DFT results

At the r2SCAN level, P on As's site at the As core of the 90° Shockley partial in gallium arsenide (GaAs) (F-43m, #216) (Burgers vector 1/6⟨112⟩, line along ⟨110⟩, glide plane (111), core structure: glide set, with the double-period reconstruction, one defect per 16.0 Å of line) shows a nearest-neighbour distance of P in the bulk, charge state 0 of 2.39 angstrom, a q_Löwdin(P), bulk, defect charge 0 of -0.07 e and a relaxation volume in the bulk, charge state 0 of -5.4 Å³.